crystal	space group	functional	result
Mn4O7	P-1	DFT-HSE06	calculated band gap 1.1 eV
Nb2 Pd3	I4/mmm	DFT-r2SCAN	absorption of a small sphere in water (400 to 700 nm) 15 μm²/μm³; absorption of a small sphere in water (700 to 1350 nm) 3.2 μm²/μm³
strontium hexafluoroplumbate(IV)	Fm-3m	DFT-r2SCAN	energy of formation -2.9 eV/atom
Mo1 Ni4 Rh1	F-43m	DFT-r2SCAN	states at the Fermi level per eV per atom of its element (Mo 4d) 0.83; states at the Fermi level per eV per atom of its element (Ni 3d) 0.73; states at the Fermi level per eV per atom of its element (Rh 4d) 1.01
Ba5 Nb2 O11	C2/c	r²SCAN shifted to the HSE06 gap	refractive index at 589 nm (at 3° from c) 2.03; refractive index at 589 nm (along b) 2.03; refractive index at 589 nm (nearly perpendicular to the bc plane) 2.04
Pd9 Sb2 Sn1	P4/mmm	DFT-r2SCAN	permittivity at 633 nm (ε1) -8.2; permittivity at 633 nm (ε2) 35
Fr3 H7 W1	Fmm2	DFT-r2SCAN	electrons per atom (filled shells, W 5d) 4.9; band centre from the valence band top (filled shells, W 5d) -1.81 eV; electrons per atom (filled shells, H 1s) 1.4; band centre from the valence band top (filled shells, H 1s) -2.76 eV
CsCl-type LaIn	Pm-3m	DFT-r2SCAN	elastic constant (C11) 63.3 GPa; elastic constant (C12) 45.8 GPa; elastic constant (C44) 40.6 GPa
sodium manganese orthosilicate	Pc	DFT-HSE06	sizes of the largest moments within atomic spheres (Mn) 4.05 μB
Cl7 Li3 Pb2	Cmc2<sub>1</sub>	r²SCAN+rVV10	mean Bader basin volume (Li) 3.9 Å³; mean Bader basin volume (Pb) 24.1 Å³; mean Bader basin volume (Cl) 32.7 Å³
Tl2YScTe4	P2/m	r²SCAN+rVV10	calculated band gap 0.3 eV
Cu1 Ge1 Pd14	Amm2	DFT-r2SCAN	mean Bader charge (Pd) -0.06 e; mean Bader charge (Cu) 0.30 e; mean Bader charge (Ge) 0.52 e